At the B3LYP-D4/C-PCM level, the first intermediate in the aqueous cleavage of the Si-N bond of Si(OH)3-NHSiH3 (a cluster model of silicon nitride) by water (helped by NH4⁺) (3 further explicit waters, etchant at 1 mol/L, associative path; at this point: adduct) shows a length of the Si–N bond to the leaving group of 1.946 Å.

According to B3LYP-D4/C-PCM, the third transition state in the aqueous cleavage of the Si-N bond of Si(OH)3-N(SiH3)2 (a cluster model of silicon nitride) by HF2⁻ with NH4⁺ (3 further explicit waters, etchant at 1 mol/L, its parts already together, associative path; at this point: Si-N breaks) has a length of the Si–N bond to the leaving group of 2.281 Å and an imaginary-mode frequency ν_i (magnitude) of 147 cm⁻¹.

At the B3LYP-D4/C-PCM level, the second intermediate in the aqueous cleavage of the Si-N bond of Si(NH2)(OH)2-N(SiH3)2 (a cluster model of silicon nitride) by acid hydrolysis with H3O⁺ (3 further explicit waters, etchant at 1 mol/L, associative path; at this point: adduct) shows a length of the Si–N bond to the leaving group of 1.755 Å.

At the B3LYP-D4/C-PCM level, the third intermediate in the aqueous cleavage of the Si-N bond of Si(NH2)2F-NHSiH3 (a cluster model of silicon nitride) by HF with acetic acid (3 further explicit waters, etchant at 1 mol/L, its parts already together, associative path; at this point: adduct) shows a length of the Si–N bond to the leaving group of 1.773 Å, a Si–O distance to the incoming group of 1.856 Å and a ∠(new bond, bond to LG) of 178 °.

At the B3LYP-D4/C-PCM level, the second transition state in the aqueous cleavage of the Si-N bond of Si(NH2)2F-NHSiH3 (a cluster model of silicon nitride) by HF with HCl (3 further explicit waters, etchant at 1 mol/L, its parts already together, associative path; at this point: H transfer) shows a length of the Si–N bond to the leaving group of 1.801 Å and an imaginary-mode frequency ν_i (magnitude) of 911 cm⁻¹.

According to B3LYP-D4/C-PCM, the second intermediate in the aqueous cleavage of the Si-N bond of Si(OSiH3)(NH2)2-NHSiH3 (a cluster model of silicon oxynitride) by water (3 further explicit waters, in pure water, associative path; at this point: adduct) has a length of the Si–N bond to the leaving group of 1.989 Å.

At the B3LYP-D4/C-PCM level, the intermediate in the aqueous cleavage of the Si-N bond of Si(OH)3-NHSiH3 (a cluster model of silicon nitride) by H3PO4 with H3O⁺ (3 further explicit waters, etchant at 1 mol/L, its parts already together, associative path; at this point: adduct) shows a length of the Si–N bond to the leaving group of 1.988 Å.

At the B3LYP-D4/C-PCM level, the second reaction intermediate for Si–N bond cleavage by H3PO4 in the silicon nitride cluster model Si(NHSiH3)2(NH2)-NHSiH3 in aqueous solution (3 further explicit waters, etchant at 1 mol/L, associative path; at this point: adduct) shows a length of the Si–N bond to the leaving group of 2.002 Å, a Si–O distance to the incoming group of 1.666 Å and a ∠(new bond, bond to LG) of 86 °.